Within LAK on r2SCAN geometries, an H atom (neighbours Zn at 1.66 Å (which has 3 O), Zn at 1.70 Å (3 O); nearest O at 2.62 and 2.67 Å) at an O vacancy holding one H (charge 0; as H on metal; the missing O was bonded to 4 Zn; nearest metals Zn at 1.7 Å, Zn at 2.0 Å, Zn at 2.3 Å, Zn at 2.7 Å and Zn at 3.2 Å) in gallium zinc oxide (amorphous, 1 Ga per 2 Zn) (remark: not checked against measurements; a learned potential made the glass; it may ionize in a larger cell; this form is never the stable one in HSE06) is found to have a ¹H isotropic hyperfine coupling constant of 4.8 MHz, a principal ¹H hyperfine coupling constant of least magnitude of 3.7 MHz, an intermediate-magnitude principal value of the ¹H hyperfine tensor of 3.8 MHz and a ¹H A-tensor principal value (largest by absolute value) of 6.9 MHz.